Mo(CH$_2$CHCHCH$_2$)$_3$* → Mo(CH$_2$CHCHCH$_2$)$_2$* + CH$_2$CHCHCH$_2$* on Mo(110) precovered with 11.4 O atoms/nm² (1.75 nm² surface supercell) was studied in harmonic transition-state theory on RPBE//rev-vdW-DF2 (remark: the layer has a lower arrangement that the search missed; the barrier may be far too high, as the path may not begin at the reactant's lowest pose; the layer rearranges into a higher form than its reference, and a lower one may exist; any barrier to entering the layer is left out; only an estimate, as no saddle converged; may be too fast, as any rise to the separated fragments isn't counted), where its log10 of the reactive sticking probability at 300 °C, assuming no blocking by the layer equals -20.5. Ir(CH$_2$CHCH$_2$)(CO)$_3$* → Ir(CO)$_3$* + CH$_2$CHCH$_2$* on Ir(211) precovered with 7.7 O atoms/nm² (1.82 nm² surface supercell) was studied in harmonic transition-state theory on rev-vdW-DF2 (remark: this method missed its lab check on clean surfaces' barriers; the barrier may be too high, as the path starts above the reactants' lowest state; a lower path may have been missed; may be too fast, as any rise to the separated fragments isn't counted), where its log10 of the reactive sticking probability at 300 °C, assuming no blocking by the layer equals 0.0. HCOOH(a) → COOH(a) + H(a) on Ru(10-15) precovered with 2.2 trimethylenemethane/nm² (1.35 nm² cell, tmm: trimethylenemethane) was studied in harmonic transition-state theory on optB88-vdW//rev-vdW-DF2 (remark: the same calculation in rev-vdW-DF2 missed its lab check on clean surfaces' barriers; the layer has a lower arrangement that the search missed; the barrier may be too high, as the path starts above the reactants' lowest state; counts from the reactant's rearranged layer; the top may be too high, as its layer is in a higher form than the reactant's; the search may have missed a lower arrangement of the layer; any barrier to entering the layer is left out), where its log10 of the reactive sticking probability at 300 °C, assuming no blocking by the layer equals 0.0.